Calculations on PbCaNb2O6 (space group P4/mmm) with DFT (PBE) yield a density of states within about 0.2 eV of the Fermi level of 0.334 states/eV per atom.